Computed values

[r²SCAN+rVV10] hydroxylated m-HfO2(-111) slab carrying 2.3 terminal OH and 2.3 bridging OH groups per square nanometre, reaction O-H* + BBr3 → O-BBr2* + HBr (first ligand exchange), 1.31 nm² cell (remark: the saddle covers only a later part of the step): H-Br distance at the transition state (a bond that the reaction forms) = 2.06 Å, B-O distance at the transition state (a bond that the reaction forms) = 1.32 Å, O-H distance at the transition state (a bond that the reaction breaks) = 1.01 Å, B-Br distance at the transition state (a bond that the reaction breaks) = 2.77 Å
[r²SCAN-D4/SMD//B3LYP-D4] H3PO4-mediated Si–N bond cleavage in the SiF3-NHSi(OH)3 cluster model of SiN_x in water, 3 further explicit waters, etchant at 1 mol/L, associative path (remark: this method missed its lab check; the change with temperature is unreliable; another path, with a much lower barrier, may be taken instead; ωB97M-V's Si-N barriers are far below those from measured etch rates): log10 of the Eyring rate per bond in s⁻¹ (80 °C, 1 mol/L of etchant) = 8.0, log10 of the Eyring rate per bond in s⁻¹ (160 °C, 1 mol/L of etchant) = 6.7
[harmonic transition-state theory on r²SCAN+rVV10//rev-vdW-DF2] reaction CO* → C* + O* on Al/Co-terminated CoAl(110) precovered with 6.6 O per nm², 0.91 nm² cell (remark: the same calculation in rev-vdW-DF2 missed its lab check on clean surfaces' barriers; the energy of spin polarization is rev-vdW-DF2's; any barrier to entering the layer is left out; the slab's lower magnetic state isn't used): log10 of the reaction probability per collision from the gas (300 °C, if the layer doesn't block it) = 0.0
[r²SCAN ΔSCF] a-InGaZnO4 model prepared by cooling at 3 K/ps, O atom (neighbours Zn at 1.86 Å (which has 4 O), Ga at 1.88 Å (4 O), Ga at 2.00 Å (5 O); 3.58 Å from the defect) at an O vacancy with one H 2.3 Å away (charge -1; as H on metal; the missing O was bonded to 2 In and 1 Ga; the metals nearest to the vacant site are Ga at 1.4 Å, In at 1.8 Å, In at 2.2 Å, Ga at 3.3 Å and Zn at 3.5 Å) (remark: not checked against measurements; a learned potential made the glass; metals trap two of the electrons, and in HSE06 such forms are almost never as stable as charge +1; without the cell's charged background, about 0.2 eV higher per unit of positive charge): core-level O 1s binding-energy shift (relative to its element's mean in the defect-free film) = -0.46 eV
[HSE] polar orthorhombic HfO2 (space group Pca2_1) with 12.5% of the cations replaced by V and 6.25% of the anions replaced by N, stress-free, one quasi-random Hf28V4O60N4 cell (remark: not checked against measurements): lattice constant a = 5.332 Å, lattice constant b = 4.995 Å, lattice constant c = 5.062 Å
[HSE] α-quartz silica, oxygen-site sulfur adjacent to oxygen-site sulfur (S_O–S_O), charge +1, spin 1/2, about C2 symmetry, nucleus: O with 2 Si at 1.60 to 1.62 Å, 2.89 Å from the atom with the most spin, mean of 2 alike: net p spin on the atom (in its PAW sphere) = 0.016 electrons
[HSE] antiferrodistortive strontium titanate, titanium-site technetium (Tc_Ti), charge -1, spin 1, about C2h symmetry, nucleus: Ti with 6 O at 1.87 to 2.00 Å, 3.88 Å from the atom with the most spin, mean of 2 alike (remark: not checked against measurements; some of the distortion may be the host's own): quadrupole coupling eQVzz/h of ⁴⁷Ti = -13.9 MHz, field-gradient asymmetry η = 0.32
[rev-vdW-DF2] Ti(CH3CH(CH3)O)4 adsorbed on Si-terminated C54-TiSi2(111) precovered with 13.2 H per nm², 1.82 nm² cell (remark: the surface itself rearranges; the layer has a lower arrangement that the search missed; the search may have missed a lower arrangement of the layer; may include a further rebuilding of the surface): shortest bond from adsorbate Ti to surface Si = 2.98 Å, shortest bond from adsorbate Ti to surface Ti = 2.99 Å, shortest bond from adsorbate O to surface Si = 1.75 Å, longest C-C bond length within the adsorbate = 1.53 Å, longest Ti-O bond length within the adsorbate = 2.19 Å, longest C-O bond length within the adsorbate = 1.48 Å
[PBEsol at r²SCAN's lattice] monoclinic zirconia, oxygen-site carbon adjacent to zirconium-site strontium (C_O–Sr_Zr), charge +2, at a 3-fold site of O, C1 symmetry, local vibrational mode: the 2nd highest of 3, an asymmetric O-C-O stretch (remark: its lab check passed, but had no case like this; the structure may be metastable in r2SCAN): harmonic wavenumber = 1202 cm-1
[r²SCAN ΔSCF on r²SCAN+rVV10 geometries] unpassivated Si(111) surface in the 2×2 adatom–rest-atom structure, S atom (in SH; bonded to H, and to Si of the surface) of reacted H2S (split into SH (on Si) and H (on Si)), coverage 0.65 per nm² (remark: not checked against measurements; the real surface's full reconstruction is left out; other products may be lower): core-level S 2p3/2 binding-energy shift (relative to S bonded to 2 H in gaseous H2S) = -2.97 eV, initial-state part of the S 2p3/2 shift (relative to S bonded to 2 H in gaseous H2S) = 0.05 eV, final-state (screening) part of the S 2p3/2 shift (relative to S bonded to 2 H in gaseous H2S) = -3.02 eV
[r²SCAN+rVV10] polar orthorhombic (Pca21) HfO2 with Si on 6.25% of the cation sites and Ti on 6.25% of the cation sites, stress-free, one quasi-random Hf28Si2Ti2O64 cell (remark: not checked against measurements; the polar phase is strongly distorted): mean optical permittivity = 4.71
[r²SCAN+rVV10 on rev-vdW-DF2 geometries] bare hexagonal La2O3(0001), ordered monolayer of the thiol C12H26S (R-SH → RS* + H*, R = dodecyl, H* on a surface anion), 2.99 molecules per nm², 2 per cell (remark: not checked against measurements; includes a rearrangement of the surface): reaction energy per molecule (from the uncoated surface and the gas, negative if favourable) = -2.14 eV
[harmonic transition-state theory on rev-vdW-DF2] reaction tmm* → CH2C(CH)CH2* + H* on Al-terminated NiAl(100), tmm: trimethylenemethane (remark: this method missed its lab check on barriers): log10 of the forward rate constant in s⁻¹ (200 °C) = -1.3, log10 of the forward rate constant in s⁻¹ (300 °C) = 1.2, log10 of the forward rate constant in s⁻¹ (400 °C) = 3.0, log10 of the backward rate constant in s⁻¹ (300 °C, per site at unit coverages) = -1.3
[PBEsol on r²SCAN geometries] NbB2 in P6/mmm, Zr migration by the vacancy mechanism, on Nb's site, paired with a vacancy of Nb (remark: not checked against measurements; activation energies built on it missed their lab check): migration barrier (within the (001) plane) = 6.34 eV, upper bound on the migration barrier (in all three dimensions) = 9.70 eV, top of the highest hop in which the guest moves (above the lowest guest-vacancy pair) = 6.34 eV
[PBEsol with spin–orbit coupling + Landauer transport] N-terminated rock-salt TaN(111) / bcc Mo(110) junction, listed from the bottom up, matched at 5:6 surface cells, strained by up to 0.7%, each crystal's close-packed rows turned from the last one's by 19° (remark: the same calculation in r2SCAN missed its lab check on sharp joins of pure metals; an idealized interface; a form of nearly equal energy has another resistance; a layer is distorted or partly rebuilt): specific resistance = 2.16 fΩ m², Landauer conductance per area = 0.3452 ×10¹⁵ S/m²
[HSE] tetragonal rutile tin dioxide, tin-site antimony adjacent to a vacancy on the tin sublattice (Sb_Sn–V_Sn), charge -2, spin 1/2, about C1 symmetry, nucleus: O with 2 Sn at 2.06 to 2.09 Å, with the most spin (remark: not fully relaxed): isotropic ¹⁷O hyperfine coupling a = -50.5 MHz, axial ¹⁷O hyperfine coupling b (A∥ = a + 2b) = -133 MHz, quadrupole coupling eQVzz/h of ¹⁷O = -14.2 MHz, field-gradient asymmetry η = 0.69, net spin on the atom (in its Voronoi cell) = 0.912 electrons, net s spin on the atom (in its PAW sphere) = 0.013 electrons
[r²SCAN+rVV10] TiO2 (anatase, 16 f.u.) with Ti partially replaced by 1 Sc and 1 Sb, lowest arrangement found, stress-free, space group Pm (remark: not checked against measurements): mean bond length of Ti = 1.947 Å, shortest bond of Ti = 1.853 Å, effective coordination number of Ti = 5.9, largest displacement of Ti from its ideal site = 0.10 Å, mean bond length of Sb = 1.964 Å, shortest bond of Sb = 1.950 Å
[RPBE ΔSCF on r²SCAN+rVV10 geometries] Mo(110) (clean surface), surface Mo atom (bonded to 10 Mo, and to Al of the adsorbate; 0.1 Å below the adsorbate-free surface's top heavy atom) beside intact adsorbed AlMeCl2, coverage 0.89 per nm² (remark: its lab check passed, but had no case like this; at best metastable, as a reacted form is lower): core-level Mo 3d5/2 binding energy (from the Fermi level, calibrated to one measured line) = 227.45 eV, core-level Mo 3d5/2 binding-energy shift (relative to the substrate's own line) = -0.45 eV
[r²SCAN] amorphous In-Ga-Zn-O (In:Ga:Zn = 1:4:1), O atom (bonded to 2 In and 1 Zn at 1.91 to 2.19 Å), defect-free, quenched sample 4 (remark: such values missed their lab check; a learned potential made the glass): quadrupole coupling C_Q of ¹⁷O = 5.45 MHz, field-gradient asymmetry η = 0.49
[PBEsol on HSE06 geometries] C (carbon) in Fd-3m, nitrogen-vacancy (NV) center (N_C–V_C), charge 0, spin 1/2, about Cs symmetry, nucleus: C with 4 C at 1.53 to 1.55 Å, 2.42 Å from the atom with the most spin, mean of 2 alike, the lower in isotropic coupling's size of 2 such (remark: may be spin-contaminated): isotropic ¹³C hyperfine coupling a = 25.9 MHz, axial ¹³C hyperfine coupling b (A∥ = a + 2b) = 4.00 MHz, net spin on the atom (in its Voronoi cell) = 0.031 electrons
[DD-PBE0 on HSE06 geometries] α-gallium nitride, gallium-site lithium adjacent to the lithium interstitial (Li_Ga–Li_i), charge 0, spin 1/2, about Cs symmetry, nucleus: Ga with 4 N at 1.94 to 1.95 Å, 4.37 Å from the atom with the most spin, mean of 2 alike: quadrupole coupling eQVzz/h of ⁶⁹Ga = 3.97 MHz, net spin on the atom (in its Voronoi cell) = 0.001 electrons
[r²SCAN] wurtzite ZnO with Ca on 25% of the cation sites, (0001) film at -2% biaxial strain, one quasi-random Zn36Ca12O48 cell (remark: not checked against measurements): electromechanical coupling kt² = 11.5 %
[ωB97M-V/SMD//B3LYP-D4 with 12 explicit outer waters] aqueous [Hg(NH2OH)(OH)(H2O)]⁺, T-shaped, singlet, ligand bound by 1 amine N, protonated at O on N; ligand, in any protonation state: hydroxylamine: total intrinsic atomic orbital charge on the outer waters = 0.26 e
[r²SCAN] amorphous In-Ga-Zn-O (In:Ga:Zn = 2:1:2), Ga atom (with a share of the trapped electrons; neighbours O at 1.86, 1.89 and 1.94 Å; nearest metal In at 2.69 Å; 1.48 Å from the defect) at an O vacancy with one H 3.2 Å away (charge -1; as H on metal; the missing O was bonded to 1 In, 1 Ga and 2 Zn; the metals nearest to the vacant site are Ga at 1.5 Å, In at 1.9 Å, Zn at 2.2 Å, In at 3.0 Å and In at 3.6 Å) (remark: such values missed their lab check; a learned potential made the glass; metals trap two of the electrons, and in HSE06 such forms are almost never as stable as charge +1; the sign means little, as η is near 1): quadrupole coupling C_Q of ⁷¹Ga = -15.3 MHz, field-gradient asymmetry η = 0.91